DFT results

trigonal Mg2 S1 Te1 (space group P3m1) by DFT (PBEsol) => calculated smallest direct gap 1.446 eV